{"compound": "AlV2ScO6", "space_group": "R3", "system": "point defect v_O^× (site 2 of 2), 40 atoms/cell", "method": "HSE06", "electronic DOS in a window of about ±0.4 eV centered on the Fermi energy [states/eV per atom]": 0.032, "electron spin polarization in an energy window around E_F [%]": 99.98, "net magnetic moment of the simulation cell (spin only) [Bohr magnetons]": 16, "maximum spin magnetic moment on a single atom [Bohr magnetons]": 2.102}
{"compound": "Cu13Zn3", "space_group": "P-6m2", "system": "Mg substituting for Zn (site 2 of 2), 1 in 9", "method": "SOGGA", "electronic DOS in a window of about ±0.4 eV centered on the Fermi energy [states/eV per atom]": 0.289}
{"compound": "AlMg3B8", "space_group": "P6/mmm", "system": "point defect H_i^×, 48 atoms/cell", "method": "optB88-vdW", "electronic DOS in a window of about ±0.4 eV centered on the Fermi energy [states/eV per atom]": 0.163}
{"compound": "Nb5Si4", "space_group": "P63/mcm", "system": "point defect As_Si (8-fold site), on 1 of 16 sublattice sites", "method": "PBEsol", "electronic DOS in a window of about ±0.4 eV centered on the Fermi energy [states/eV per atom]": 0.558}
{"compound": "H6Cu3NiO6Cl2", "space_group": "R-3m", "system": "point defect V_O^×, 36 atoms/cell", "method": "PBEsol", "remark": "doubtful: the moment doesn't fit the electron count, so bands are partly filled on this k-mesh", "electronic DOS in a window of about ±0.4 eV centered on the Fermi energy [states/eV per atom]": 0.248, "electron spin polarization in an energy window around E_F [%]": -8.58, "net magnetic moment of the simulation cell (spin only) [Bohr magnetons]": 5.649, "maximum spin magnetic moment on a single atom [Bohr magnetons]": 1.529}
{"compound": "Pd6MnCr", "space_group": "P4/mmm", "system": "point defect Cu_Mn, on 1 of 4 sublattice sites", "method": "PBEsol", "electronic DOS in a window of about ±0.4 eV centered on the Fermi energy [states/eV per atom]": 1.194, "electron spin polarization in an energy window around E_F [%]": 33.23, "net magnetic moment of the simulation cell (spin only) [Bohr magnetons]": 22.21, "maximum spin magnetic moment on a single atom [Bohr magnetons]": 3.895}
{"compound": "La4Ni3Sb8", "space_group": "P-4m2", "method": "r²SCAN+rVV10", "electronic DOS in a window of about ±0.4 eV centered on the Fermi energy [states/eV per atom]": 0.581}
{"compound": "GaNiV", "space_group": "P-6m2", "system": "point defect Al_Ga, on 1 of 12 sublattice sites", "method": "r2SCAN", "remark": "doubtful: the cells may be in different spin or electronic states, so their differences needn't come from the stated change", "electronic DOS in a window of about ±0.4 eV centered on the Fermi energy [states/eV per atom]": 0.772, "net magnetic moment of the simulation cell (spin only) [Bohr magnetons]": 9.613}
{"compound": "SnGa2In2Ag7", "space_group": "Cmmm", "method": "LDA", "electronic DOS in a window of about ±0.4 eV centered on the Fermi energy [states/eV per atom]": 0.311}
{"compound": "Ag4CaP2", "space_group": "Cmmm", "system": "point defect V_P^×, 35 atoms/cell", "method": "PBEsol", "electronic DOS in a window of about ±0.4 eV centered on the Fermi energy [states/eV per atom]": 0.246}
{"compound": "MgPd2As", "space_group": "Pnma", "system": "neutral Pd-on-Mg antisite, 32-atom cell", "method": "HSE12", "electronic DOS in a window of about ±0.4 eV centered on the Fermi energy [states/eV per atom]": 0.259}
{"compound": "beta-Pt2Si", "system": "point defect Ge_Si (site 1 of 2), x_Ge = 11.1%", "method": "HISS", "electronic DOS in a window of about ±0.4 eV centered on the Fermi energy [states/eV per atom]": 0.129}
{"compound": "Cu2W5Ti", "space_group": "P-4m2", "method": "r2SCAN", "electronic DOS in a window of about ±0.4 eV centered on the Fermi energy [states/eV per atom]": 0.969}
{"compound": "CuCo2Ru", "space_group": "I-4m2", "system": "point defect V_Cu^×, 36 atoms/cell", "method": "PBEsol", "remark": "doubtful", "electronic DOS in a window of about ±0.4 eV centered on the Fermi energy [states/eV per atom]": 1.491, "electron spin polarization in an energy window around E_F [%]": -3.32, "net magnetic moment of the simulation cell (spin only) [Bohr magnetons]": 3.51, "maximum spin magnetic moment on a single atom [Bohr magnetons]": 0.934}
{"compound": "W2Ta2S5Se3", "space_group": "P3m1", "method": "LDA", "electronic DOS in a window of about ±0.4 eV centered on the Fermi energy [states/eV per atom]": 0.347}
{"compound": "Lu4B3C4", "space_group": "P2/m", "system": "neutral C vacancy (site 1 of 2), 44-atom cell", "method": "OFR2", "electronic DOS in a window of about ±0.4 eV centered on the Fermi energy [states/eV per atom]": 0.208}
{"compound": "CoIr3La2Si4", "space_group": "P-4m2", "system": "point defect Ba_La, on 1 of 6 sublattice sites", "method": "vdW-DF2", "electronic DOS in a window of about ±0.4 eV centered on the Fermi energy [states/eV per atom]": 0.523}
{"compound": "Sn3AgCu2Sb3", "space_group": "R3", "method": "rVV10", "electronic DOS in a window of about ±0.4 eV centered on the Fermi energy [states/eV per atom]": 0.462, "max. Γ phonon freq. (computed cell) [cm-1]": 179.7, "mixing enthalpy with respect to P3m1 CuSnSb and P3m1 AgSnSb [meV per atom]": 7.507}
{"compound": "ZnNi2Sc", "space_group": "P4/mmm", "system": "point defect V_Sc^×, 32 atoms/cell", "method": "PBEsol", "electronic DOS in a window of about ±0.4 eV centered on the Fermi energy [states/eV per atom]": 0.467}
{"compound": "Ta", "space_group": "Im-3m", "system": "point defect Co_Ta, on 1 of 32 sublattice sites", "method": "optB88-vdW", "remark": "doubtful", "electronic DOS in a window of about ±0.4 eV centered on the Fermi energy [states/eV per atom]": 1.233}
{"compound": "Ni2TaTe3", "space_group": "P21/m", "method": "MS1", "electronic DOS in a window of about ±0.4 eV centered on the Fermi energy [states/eV per atom]": 0.504}
{"compound": "Ni4Co2FeMn", "space_group": "P4mm", "method": "PBEsol", "electronic DOS in a window of about ±0.4 eV centered on the Fermi energy [states/eV per atom]": 1.134, "electron spin polarization in an energy window around E_F [%]": -1.02, "maximum spin magnetic moment on a single atom [Bohr magnetons]": 2.810}
{"compound": "BiMnO3", "space_group": "Pnma", "lab value": "BiMnO3 (monoclinic perovskite, C2): ordered moment 3.2 μB (for Mn, 20 K, neutron powder diffraction)", "method": "r²SCAN+rVV10", "electronic DOS in a window of about ±0.4 eV centered on the Fermi energy [states/eV per atom]": 0.136, "electron spin polarization in an energy window around E_F [%]": 100, "maximum spin magnetic moment on a single atom [Bohr magnetons]": 3.591}
{"compound": "Ni3CuRu2W2", "space_group": "Fmmm", "method": "PBEsol", "electronic DOS in a window of about ±0.4 eV centered on the Fermi energy [states/eV per atom]": 0.750, "Hill shear modulus [GPa]": 117.5, "isotropic Young's modulus in the Voigt–Reuss–Hill (VRH) scheme [GPa]": 309.3, "max. Γ phonon freq. (computed cell) [cm-1]": 259.0, "mixing enthalpy with respect to P4/mmm WRuNi2 and P4/mmm WRuCu2 [meV per atom]": 10.33, "ν_VRH": 0.317}